Calculated properties

substitutional Ni on the Al sublattice at the (211) twin boundary in θ-CuAl<sub>2</sub>, substituting on the most compressed Al site, one solute atom per 0.74 nm² by r2SCAN (remark: not checked against measurements) -> bulk-to-segregation-site energy difference for the solute, substitutional in bulk CuAl<sub>2</sub> as reference (negative = exothermic segregation) -0.76 eV